DFT results

| crystal | space group | theory | result |
|---|---|---|---|
| monoclinic Sr₂SbO₂Se₂ | C2/m, No. 12 | r²SCAN | spectral reflectance R(λ) at 450 nm 24 %; spectral reflectance R(λ) at 550 nm 26 %; spectral reflectance R(λ) at 633 nm 24 %; spectral reflectance R(λ) at 650 nm 24 % |
| Na4LiCe3S8 | R-3m | r²SCAN | nearest-neighbour Ce–S distance 2.75 Å; nearest-neighbour Li–S distance 2.81 Å; nearest-neighbour Na–S distance 2.90 Å |
| tetragonal La₂Ni₂Al | P4/mbm, No. 127 | r²SCAN | abs. cross section per particle volume (small sphere in water, 400–700 nm) 15 μm²/μm³; abs. cross section per particle volume (small sphere in water, 700–1350 nm) 4.9 μm²/μm³ |
| LuNi2Be3 | P6/mmm | r²SCAN | nearest-neighbour Ni–Be distance 2.26 Å; nearest-neighbour Lu–Ni distance 2.74 Å |